DFT results

[r2SCAN+SOC] 3R-niobium(IV) selenide, S incorporated on the Se sublattice (site 1 of 2), 1 in 32 (remark: doubtful: the cells may differ in a second way, such as a distortion that only some of them made, so their differences needn't come from the stated change): density of states within about 0.4 eV of the Fermi energy = 0.643 states/eV per atom
[HSE] orthorhombic CoMoP(100) surface (space group Pnma), 8.6 Å film: density of states within about 0.2 eV of the Fermi energy = 0.467 states/eV per atom
[HSE] orthorhombic InCaBr₃(010) surface (space group Cmcm), 13.8 Å film: surface energy = 0.07 J m-2
[PBEsol+DMFT] tetragonal Cu₃Ni₄(100) surface (space group I4/mmm), 3.7 Å film: largest long-lived d-shell local moment in the paramagnetic state = 0.713 μB, maximum instantaneous local moment of a d shell = 1.032 μB, quasiparticle mass renormalization = 5.973